DFT results

* Cs$_{2}$MnFeC$_{6}$N$_{6}$ (I4/mmm), P on the C site, 1/12 substitution: LDA (remark: doubtful: it includes the strain energy of another functional's geometry) substitution energy E$_{sub}$ 0.41 eV
* ordered ZnSe$_{0.5}$Te$_{0.5}$ (Cm), Br on the Te site (site 2 of 3), 1/9 substitution: HSE (remark: doubtful: it includes the strain energy of another functional's geometry) substitution energy E$_{sub}$ 1.30 eV
* SrRh2As2 (P21/c): OFR2 calculated energy gap 0.00 eV
* TiIrCuAl$_{6}$ (P4mm), neutral Ti-on-Ir antisite, 36-atom simulation cell: HSE average DOS within approximately ±0.4 eV of the Fermi level 0.356 states/eV per atom
* BaAuNiSn$_{2}$ (P4/nmm), (1 0 0) surface plane, 7.0-Å-thick slab: GGA-PBEsol E$_{vac}$ − E$_{F}$ 3.54 eV
* Co2Ni4Al9 (R3): BEEF-vdW ΔH$_{f}$ -0.54 eV per atom
* CoPtNi$_{3}$ (R3m), (11$\bar{2}$0) surface plane, 7.7-Å-thick slab: HSEsol (remark: doubtful: it includes the strain energy of another functional's geometry) surface energy per unit area 2.02 J/m²
* MnNi$_{2}$Al$_{3}$ (P4/mmm): HSE average DOS within approximately ±0.4 eV of the Fermi level 0.319 states/eV per atom, spin polarization near the Fermi level -7.41 %, maximum spin magnetic moment on a single atom 3.800 μ_B
* K3TiTa2O9 (P-3m1), neutral Ta vacancy, 30-atom cell, from the pure elements: r2SCAN-L (remark: doubtful: it includes the strain energy of another functional's geometry) formation enthalpy 18.22 eV
* ZrAl$_{2}$Si (I4/mmm), (1 0 0) surface plane, 7.7-Å-thick slab: r²SCAN nearest-neighbor distance averaged over all atoms 2.695 Å, extent of the slab's atomic coordinates along the surface normal 5.827 Å, minimum distance between any two atoms 2.622 Å
* MnCoSn$_{4}$ (I422), (1 0 0) surface plane, 12.9-Å-thick slab: WC average DOS within approximately ±0.2 eV of the Fermi level 0.608 states/eV per atom, spin polarization near the Fermi level -21.54 %, maximum spin magnetic moment on a single atom 3.362 μ_B
* Ti$_{3}$NbC$_{2}$N$_{2}$ (R3m), P on the C site (next to 6 Ti), 1/8 substitution: GGA-PBEsol average DOS within approximately ±0.4 eV of the Fermi level 0.363 states/eV per atom